orthorhombic BaO6PbSrTi (No. 25) (+2.4% biaxial strain in the (001) plane) was studied in TPSS, where its calculated energy gap equals 1.2 eV.
Within PBEsol, tetragonal KNbO3 (potassium metaniobate) (No. 99) (+1.6% uniaxial strain along [100]) is found to have a calculated energy gap of 1.5 eV.
Within PBE0@PBE, orthorhombic BiLiSeTe (No. 31) (+3% uniaxial strain along [001]) is found to have a calculated energy gap of 2.0 eV.
Within HSE03, cubic La4MgOP4 (No. 215) (on the lattice of MgY4P4O) is found to have a calculated energy gap of 0.2 eV.
tetragonal BiAsO4 (bismuth orthoarsenate) (No. 82) was studied in HSE06@PBE, where its calculated energy gap equals 4.6 eV.
Hf3ZrO8 (Amm2) was studied in HSE06@PBE, where its calculated energy gap equals 6.4 eV.
monoclinic CHf2N (No. 5) was studied in LDA, where its calculated energy gap equals 0.0 eV.
Within GW (G0W0@PBE), monoclinic PtS4Sn (No. 10) (-1.5% biaxial strain in the (001) plane) (remark: doubtful: the k-points may have missed a band edge, or a crossing of bands) is found to have a calculated energy gap of 1.4 eV.
A sheet of GeSSe was studied in HSE06@PBE, where its calculated energy gap equals 0.7 eV.
Within r2SCAN+D4, trigonal Mg3SeTe2 (No. 156) (+1% biaxial strain in the (0001) plane, other dimensions held) is found to have a calculated energy gap of 2.5 eV.
Within r2SCAN, In2B2N3P (P3m1) is found to have a calculated energy gap of 0.0 eV.
tetragonal FeMnPt6 (No. 123) (+3% biaxial strain in the (001) plane, other dimensions held) was studied in PBE, where its calculated energy gap equals 0.0 eV.